Simulation summary

According to LAK on r2SCAN geometries, a Ga atom (bonded to 4 O at 1.83 to 1.91 Å) in amorphous Ga-Zn oxide (Ga:Zn = 2:1) (defect-free, quenched sample 3) (remark: such values missed their lab check; a learned potential made the glass; the sign means little, as η is near 1) has a C_Q (e²qQ/h) of ⁷¹Ga of -14.9 MHz.
At the HSE06 on r2SCAN geometries level, a Ga atom (bonded to 4 O; 3.16 Å from the defect) at an O vacancy holding one H (charge -1; as H on metal; the missing O was bonded to 1 Ga and 3 Zn; nearest metals Ga at 1.6 Å, Zn at 1.8 Å, Zn at 2.1 Å, Zn at 2.7 Å and Ga at 3.2 Å) in gallium zinc oxide (amorphous, 1 Ga per 5 Zn) (remark: such values missed their lab check; a learned potential made the glass; metals trap two of the electrons, and in HSE06 such forms are almost never as stable as charge +1) shows a C_Q (e²qQ/h) of ⁷¹Ga of 17.3 MHz.
According to r2SCAN with semicore states, a Ga atom (bonded to 4 O at 1.85 to 1.91 Å) in indium gallium oxide (amorphous, 1 In per 1 Ga) (defect-free, quenched sample 7) (remark: such values missed their lab check; a learned potential made the glass) has a C_Q (e²qQ/h) of ⁷¹Ga of 35.8 MHz.
At the DFT-r2SCAN level, a Ga atom (bonded to 5 O; 3.93 Å from the defect) at interstitial H (charge -1; as a hydroxyl; nearest metals Ga at 2.5 Å, In at 2.7 Å, Ga at 2.9 Å, In at 2.9 Å and Ga at 3.1 Å) in amorphous indium gallium zinc oxide with an atomic ratio of In:Ga:Zn = 2:3:1 (remark: such values missed their lab check; a learned potential made the glass; metals trap two of the electrons, and in HSE06 such forms are almost never as stable as charge +1) shows a C_Q (e²qQ/h) of ⁷¹Ga of 20.8 MHz and an asymmetry parameter η of the electric field gradient tensor of 0.71.
At the HSE06 on r2SCAN geometries level, a Ga atom (with a share of the trapped electrons; neighbours O at 1.88, 1.92 and 2.06 Å; nearest metal Ga at 2.54 Å; 1.38 Å from the defect) at an O vacancy holding one H (charge -1; as H on metal; the missing O was bonded to 3 Ga; nearest metals Ga at 1.4 Å, Ga at 1.5 Å, Ga at 2.6 Å, Ga at 2.8 Å and Ga at 3.4 Å) in amorphous form of Ga2O3 (remark: such values missed their lab check; a learned potential made the glass; the structure isn't a minimum in HSE06; metals trap two of the electrons) shows a C_Q (e²qQ/h) of ⁷¹Ga of 28.7 MHz and an asymmetry parameter η of the electric field gradient tensor of 0.42.
At the DFT-r2SCAN level, a Ga atom (neighbours O at 1.86, 1.92, 2.11 and 2.25 Å; H at 1.53 Å; nearest metal Ga at 2.85 Å; 1.53 Å from the defect) at an O vacancy holding two H (charge 0; as two H on metals; the missing O was bonded to 2 In and 1 Ga; nearest metals Ga at 1.9 Å, Ga at 2.7 Å, In at 2.9 Å, Ga at 3.2 Å and In at 3.3 Å) in indium gallium oxide (amorphous, 1 In per 2 Ga) (remark: such values missed their lab check; a learned potential made the glass) shows a C_Q (e²qQ/h) of ⁷¹Ga of -42.9 MHz and an asymmetry parameter η of the electric field gradient tensor of 0.49.
At the LAK on r2SCAN geometries level, a Ga atom (bonded to 4 O at 1.84 to 1.91 Å) in amorphous indium gallium zinc oxide with an atomic ratio of In:Ga:Zn = 2:1:3 (defect-free, quenched sample 3) (remark: such values missed their lab check; a learned potential made the glass) shows a C_Q (e²qQ/h) of ⁷¹Ga of 13.5 MHz.
According to DFT-r2SCAN, a Ga atom (bonded to 4 O; 3.47 Å from the defect) at an O vacancy holding one H (charge -1; as H on metal; the missing O was bonded to 2 Ga and 1 Zn; nearest metals Ga at 1.2 Å, Ga at 1.7 Å, Zn at 2.7 Å, Ga at 3.5 Å and Zn at 3.6 Å) in gallium zinc oxide (amorphous, 1 Ga per 1 Zn) (remark: such values missed their lab check; a learned potential made the glass; metals trap two of the electrons) has a C_Q (e²qQ/h) of ⁷¹Ga of -19.2 MHz and an asymmetry parameter η of the electric field gradient tensor of 0.45.
According to HSE06 on r2SCAN geometries, a Ga atom (bonded to 5 O; 3.45 Å from the defect) at interstitial H (charge +1; as a hydroxyl; nearest metals Zn at 2.5 Å, Ga at 2.7 Å, In at 2.8 Å, Zn at 3.0 Å and Zn at 3.1 Å) in amorphous In-Ga-Zn oxide (In:Ga:Zn = 1:3:6) (remark: such values missed their lab check; a learned potential made the glass) has a C_Q (e²qQ/h) of ⁷¹Ga of -8.0 MHz.
According to LAK on r2SCAN geometries, a Ga atom (bonded to 4 O; 3.54 Å from the defect) at an O vacancy (charge +2; the missing O was bonded to 2 In and 1 Ga; nearest metals Ga at 2.1 Å, In at 2.5 Å, In at 2.7 Å, In at 3.1 Å and In at 3.2 Å) in indium gallium oxide (amorphous, 3 In per 1 Ga) (remark: such values missed their lab check; a learned potential made the glass) has a C_Q (e²qQ/h) of ⁷¹Ga of 24.5 MHz.
At the DFT-r2SCAN level, a Ga atom (bonded to 4 O; 2.57 Å from the defect) at an O vacancy (charge +2; the missing O was bonded to 3 In and 1 Ga; nearest metals In at 2.4 Å, In at 2.5 Å, Ga at 2.6 Å, In at 2.8 Å and Zn at 3.4 Å) in amorphous indium gallium zinc oxide with an atomic ratio of In:Ga:Zn = 5:1:6 (remark: such values missed their lab check; a learned potential made the glass; the sign means little, as η is near 1) shows a C_Q (e²qQ/h) of ⁷¹Ga of -24.4 MHz and an asymmetry parameter η of the electric field gradient tensor of 0.94.
According to r2SCAN with semicore states, a Ga atom (bonded to 4 O at 1.81 to 1.89 Å) (the 2nd highest in coupling of 4 such) in amorphous In-Ga-Zn oxide (In:Ga:Zn = 1:4:1) (defect-free, quenched sample 3) (remark: such values missed their lab check; a learned potential made the glass) has a C_Q (e²qQ/h) of ⁷¹Ga of 22.9 MHz.